DFT-r2SCAN predicts that a (11̄0)-oriented Magnéli phase Ti₈O₁₅ surface has a surface energy σ of 1.2 J/m2.
r2SCAN+rVV10 gives the (001) surface of Li2MgSnSe4 [I-42m] (remark: may be polar) a surface energy σ of 1.1 J/m2.
r2SCAN+rVV10 predicts that the (0001) surface of RbTh2P3 [P-3m1] has a surface energy σ of 0.6 J/m2.
r2SCAN+rVV10 gives a (101)-oriented LiBaAgSnS₄ surface [No. 82] a surface energy σ of 0.6 J/m2.
DFT (LDA) gives the (11-22) surface of YSi2 [P6/mmm] a surface energy σ of 0.8 J/m2.
DFT-r2SCAN gives a (001)-oriented La₇SnTa₇MoO₃₂ surface [No. 1] (remark: may be polar) a surface energy σ of 1.0 J/m2.
DFT-r2SCAN predicts that a (110)-oriented Al₇RhO₁₂ surface [No. 2] has a surface energy σ of 0.9 J/m2.
DFT-r2SCAN predicts that a (101)-oriented Mg₄AgP₃ surface [No. 44] has a surface energy σ of 0.5 J/m2.
r2SCAN+rVV10 predicts that a (041)-oriented K₂PdAu₂ surface [No. 64] has a surface energy σ of 0.5 J/m2.
r2SCAN+rVV10 predicts that a (101)-oriented LiCu₂SbS₄ surface [No. 121] has a surface energy σ of 0.5 J/m2.
r2SCAN+rVV10 gives a (001)-oriented BiSc₄Te₃ surface [No. 139] a surface energy σ of 0.5 J/m2.
DFT-r2SCAN predicts that a (0001)-oriented Ti₁₃Nb₄O₄N₁₅ surface [No. 164] has a surface energy σ of 0.0 J/m2.
r2SCAN+rVV10 predicts that a (110)-oriented NaLiCdSiTe₄ surface [No. 82] has a surface energy σ of 0.5 J/m2.
r2SCAN+rVV10 gives a (101)-oriented tetragonal perovskite PbVO₃ surface (remark: may be polar) a surface energy σ of 0.9 J/m2.
DFT-r2SCAN gives a (131)-oriented Zn(SH)₂ surface [No. 43] a surface energy σ of 0.3 J/m2.
DFT-r2SCAN predicts that a (102̄)-oriented NaCaSbO₄ surface [No. 14] has a surface energy σ of 1.0 J/m2.